{"formula": "alpha-cristobalite SiO2 (101) surface carrying 4.9 × 10¹⁴ single silanols/cm²", "case": "band of the antisymmetric C-H stretch of CH3 bonded to Al (4 modes per cell) at the reacting site after the step Hf-O-H* + AlMe3 → Hf-O-AlMe2* + CH4 (earlier: HfCl4 binds at O-H and loses Cl as HCl, then H2O replaces the grafted group's Cl with OH, releasing HCl (three times)), 1.6 nm² cell", "xc": "rev-vdW-DF2", "remark": "not checked against measurements; the product may have lower forms", "infrared intensity (per cell, field normal to the surface) [km/mol]": 16}